First-principles data

HSE06 ΔSCF on r²SCAN+rVV10 geometries run on InGaZnO4 (amorphous, bare surface), surface In atom (bonded to 3 O, and to N of the adsorbate; 0.7 Å below the adsorbate-free surface's top heavy atom) beside intact adsorbed SiH3(NiPr2), at a coverage of 0.86/nm² (remark: its lab check passed, but had no case like this; one small patch, and a learned potential made the glass; partly dissociated, with a bond stretched by over 18%; at best metastable, as a reacted form is lower; a bond of the surface opens) finished: In 3d5/2 binding energy shift relative to the substrate peak = 0.62 eV
r²SCAN+rVV10 run on α-cristobalite SiO2(101) slab with 4.9 surface NH2 sites per nm², reaction NH2* + aniline → NHPh* + NH3 (surface group's replacement), 1.63 nm² surface cell (remark: not checked against measurements; the surface is metastable, as it has a lower form) finished: E(pre-reaction complex) − E(surface) − E(gas-phase reactant) = -0.76 eV, energy of the separated products relative to the separated reactants = -0.26 eV, net energy change for adsorption plus surface reaction, starting from separated reactants and excluding product desorption = -0.70 eV, E_des of the gas-phase product = 0.44 eV
scalar-relativistic r²SCAN run on free pair of neutral zirconium and technetium atoms, sign convention: + for a positive Tc end, state: lowest found finished: electric dipole moment μ(r = 0.7 Å) = -2.58 D, electric dipole moment μ(r = 0.8 Å) = -1.28 D, electric dipole moment μ(r = 0.9 Å) = -1.19 D, electric dipole moment μ(r = 1 Å) = -1.74 D, electric dipole moment μ(r = 1.1 Å) = -2.21 D, electric dipole moment μ(r = 1.2 Å) = -2.40 D
PBE0-D3(BJ)//ωB97X-D3(BJ) run on cleavage of the WCl2(NH2)–Cl bond in gas-phase WCl3(NH2) (remark: not checked against measurements) finished: BDE(0 K) = 3.76 eV